First-principles data

crystal  symmetry  case  method  remark  substitution energy E_sub [eV]
B2 VTc  -  Fe_Tc, substitution level 1/16  r2SCAN meta-GGA  -  1.25
rock-salt HfC  Fm-3m  Sb substituting for Hf, 1 in 16  PET-OMat-S (machine-learned potential)  -  6.36
palladium germanide (Pd25Ge9)  P-3  Si_Ge (8-fold site), substitution level 1/9  r2SCAN meta-GGA  -  -0.60
M'-YTaO4  -  Sb_Ta, substitution level 1/4  r2SCAN+D3(BJ)-ATM  -  5.65
niobium carbide (Nb2C)  P-3m1  Pb_Nb, substitution level 1/18  r2SCAN meta-GGA  -  3.77
In3GaP2Sb2  P1  Si_Ga, substitution level 1/4  PET-OMat-S (machine-learned potential)  -  0.92
barium copper phosphide (Ba3Cu4P4)  P-3m1  B_P (3-fold site), substitution level 1/12  HSE06 hybrid DFT  -  4.63
potassium copper bismuth sulfide (KCuBi2S4)  P21  Ag_K, substitution level 1/4  DFT (PBEsol)  -  2.85
lead tin sulfide (Pb3SnS4)  Amm2  Br_S (next to 3 Pb and 2 Sn), substitution level 1/12  PET-OMat-S (machine-learned potential)  doubtful: it includes the strain energy of another functional's geometry  -0.30
Rh-Pt-In compound Rh2PtIn  I4/mmm  Cd_In, substitution level 1/8  r2SCAN meta-GGA  -  0.85
AgAlSiSe4  I-4  Zn substituting for Ag, 1 in 5  PET-OMat-S (machine-learned potential)  -  -0.24
TiSi2-type RuAl2  -  In_Ru, substitution level 1/8  PET-OMat-S+D3(BJ) (machine-learned potential)  -  4.50